Calculations on La substituting for U in UOs2 (P63/mmc) (25% La) with DFT (PBEsol) yield a D(E) averaged from about 0.4 eV below to about 0.4 eV above E_F of 1.661 states/eV per atom, a spin polarisation near the Fermi level of 7.00 %, a net μ_spin per cell of 0.531 μB and a largest local spin magnetic moment μ_spin of 0.494 μB.